{"compound": "NaLaSe₂", "space_group": "#141", "method": "r2SCAN+rVV10", "bulk modulus B0 [GPa]": 44}
{"compound": "Na₂CaNi", "space_group": "#63", "method": "r2SCAN", "bulk modulus B0 [GPa]": 13}
{"compound": "Nb₁₀ZnAl₄", "space_group": "#10", "method": "r2SCAN", "bulk modulus B0 [GPa]": 167}
{"compound": "CaSc₇In₈Te₁₆", "space_group": "#12", "method": "r2SCAN+rVV10", "bulk modulus B0 [GPa]": 38}